crystal  symmetry  case  method  remark  result
In6GaBi2  -  (001) surface slab, ~8 Å thick, indexed on the ordered crystal's axes, outermost In replaced by Hg  BLYP  doubtful  D(E) averaged from about 0.2 eV below to about 0.2 eV above E_F 0.498 states/eV per atom
Pd3Au2AgSn6  No. 12  -  PBEsol  -  D(E) averaged from about 0.4 eV below to about 0.4 eV above E_F 0.353 states/eV per atom
Ru3Pt  No. 194  -  r2SCAN  -  D(E) averaged from about 0.4 eV below to about 0.4 eV above E_F 1.080 states/eV per atom
ordered WS0.25Te1.75  No. 8  chlorine-on-tellurium substitution (Cl_Te) (site 2 of 7), 1 out of 14  rev-vdW-DF2  doubtful: it includes the strain energy of another functional's geometry  substitutional energy -0.02 eV
VWIrRh5  No. 38  -  r2SCAN+rVV10  doubtful: it includes the strain energy of another functional's geometry  mixing enthalpy with respect to Amm2 W2IrRh5 and Amm2 V2IrRh5 -4.938 meV atom⁻¹
GeSi5  No. 146  neutral germanium-on-silicon antisite (Ge_Si) (site 6 of 6), 48-atom supercell  r2SCAN0  -  calculated largest eigenvalue gap in the neighborhood of the Fermi level 1.678 eV; calculated energy gap between occupied and unoccupied states 1.678 eV
SiSbS3  No. 148  -  HSE06+D3(BJ)  -  calculated energy band gap 1.36 eV
Cu2GaAlS2Se2  No. 5  palladium-on-copper substitution (Pd_Cu) (site 2 of 2), 1 out of 10  PBEsol  -  M_tot per cell 0.944 Bohr magnetons; maximum atom-resolved spin moment 0.327 Bohr magnetons
Fe3CoPt4  P4/mmm  (110) surface, 9.5 Å film  PBEsol  -  surface energy σ 2.55 J m⁻²
alpha-niobium dioxide  No. 88  neutral niobium vacancy defect (Vac_Nb) (site 1 of 2), 48-atom supercell  vdW-DF-cx  -  calculated energy gap between occupied and unoccupied states 0.000 eV
TiIr2RhAl4  No. 166  -  HISS  not the ground state  D(E) averaged from about 0.2 eV below to about 0.2 eV above E_F 0.240 states/eV per atom; spin polarisation in the vicinity of the Fermi level 56.96 %; maximum atom-resolved spin moment 1.169 Bohr magnetons
(100) Cu5Zn2Al surface  No. 139  5.6 Å thin film  HSE12s  -  work function 4.32 eV
(110) HfZr2NbN4 surface  No. 123  9.0 Å thin film  HSE03  -  calculated energy band gap 0.00 eV
YZn6Ga2  No. 123  lanthanum-on-yttrium substitution (La_Y), 1 out of 4  PET-OMAD-S (machine-learned potential)  -  substitutional energy 0.00 eV
Cs4Au2AsSb  No. 38  germanium-on-antimony substitution (Ge_Sb), 1 out of 4  HSE06  -  calculated largest eigenvalue gap in the neighborhood of the Fermi level 0.828 eV; calculated energy gap between occupied and unoccupied states 0.828 eV; M_tot per cell 1 Bohr magnetons; maximum atom-resolved spin moment 0.229 Bohr magnetons
Nb2CuCS2  No. 156  tin-on-niobium substitution (Sn_Nb) (3-fold site), 1 out of 8  r2SCAN  -  a-axis length 3.404 Å; c lattice constant 8.991 Å; mean dopant–neighbour distance over the 3 closest atoms 2.288 Å; change in average atomic volume 2.412 %
(100) Mg6RhAg surface  No. 139  4.6 Å thin film  r2SCAN+SOC  -  work function 3.62 eV
WSi4C5  No. 160  vanadium-on-tungsten substitution, 1 out of 4  r2SCAN+SOC  -  substitutional energy -1.22 eV
Ag2In2SeTe3  No. 5  -  PET-OMAD-S+D3(BJ) (machine-learned potential)  -  shear modulus (VRH average) 12.27 GPa; Young's modulus E in the Hill approximation 33.88 GPa; Voigt-Reuss-Hill Poisson ratio ν_VRH 0.381
W2SSeTe2  No. 156  neutral selenium vacancy defect (Vac_Se), pure-element reservoirs, 24-atom supercell  PET-OMat-S (machine-learned potential)  doubtful: it includes the strain energy of another functional's geometry  formation energy E_f 3.20 eV
RuIr2Co  No. 119  -  HSE06  -  D(E) averaged from about 0.4 eV below to about 0.4 eV above E_F 0.825 states/eV per atom
ThCrS3  No. 62  -  PBEsol  not the ground state  magnetic moment per atom 0.47 μB/atom
SnHg3Se4  No. 31  -  SevenNet-0 (machine-learned potential)  without LO-TO splitting  ω_max(Γ) 143 cm^-1
(100) BaAu2AgGa surface  No. 119  6.7 Å thin film  HSE06  -  work function 3.46 eV
MgCrFe2B4  No. 47  carbon-on-boron substitution (C_B) (3-fold site), 1 out of 16  r2SCAN  doubtful  maximum atom-resolved spin moment 1.960 Bohr magnetons
AgNCO  No. 148  indium-on-silver substitution (In_Ag), 1 out of 6  HSE06  -  substitutional energy -0.12 eV
(100) UIrSi3 surface  No. 107  4.1 Å thin film  PBEsol+SOC  -  surface energy σ 1.61 J m⁻²
IrPdCoNiSi2  No. 25  -  PBEsol  -  K_0 242 GPa
Sn5SiC2  Pm  -  PET-OMat-S (machine-learned potential)  -  E_form 0.61 eV/atom
PtPb2  I4/mcm  -  HISS+SOC  -  D(E) averaged from about 0.2 eV below to about 0.2 eV above E_F 0.434 states/eV per atom
IrBiS  Pca21  (100) surface, 12.3 Å film  PBEsol  -  surface energy σ 1.10 J m⁻²
Ti3FeIr2  P4/mmm  (110) surface, 4.1 Å film  r2SCAN+SOC  -  calculated energy band gap 0.00 eV